Simulation summary

We ran r2SCAN on HSE06 geometries on N on O's site next to N on O's site in MgO [Fm-3m] (charge +1, spin 1/2, about D2h symmetry, nucleus: Mg with 5 O at 2.07 to 2.12 Å and 1 N at 2.25 Å, 2.25 Å from the atom with the most spin, mean of 4 alike) (remark: this charge is never the stable one) and found that its quadrupole coupling eQVzz/h of ²⁵Mg is 3.49 MHz and its net spin on the atom (in its Voronoi cell) is 0.028 electrons.